According to r²SCAN, Si on C's site near the interface of SiO2 on the polar faces of 4H-SiC (model 3) (3.0 Å into the 4H-SiC from interface 2, the C face, (000-1), of 4H-SiC against SiO2, at a site bonded to 4 Si) (remark: one site in one model; the same calculation in HSE06 missed its lab check) has an effective Hubbard correlation energy U of the defect at charge 0 of 2.53 eV.